Simulation summary

Sr4SnO6 (space group R-3c), neutral H interstitial, 44-atom cell, from the pure elements by r2SCAN meta-GGA => defect formation energy 2.08 eV
Ni12P5 (space group P-1), neutral P vacancy (VP) (10-fold site), 34 atoms per supercell by HSE06 hybrid DFT (remark: doubtful: the average over energy may be far from the value at the Fermi level itself, and can even change the other way) => density of states within about 0.4 eV of the Fermi level 0.301 states/eV per atom
ScTeSe4 (space group C2/m), atomically thin sheet, 1L by DFT-LDA (remark: doubtful: it includes the strain energy of another functional's geometry) => energy of formation -0.59 eV per atom
Sn2IrRhBa (space group P4/nmm), neutral antisite Sn on the Rh sublattice (SnRh), 30 atoms per supercell by DFT (PBEsol) => density of states within about 0.4 eV of the Fermi level 0.640 states/eV per atom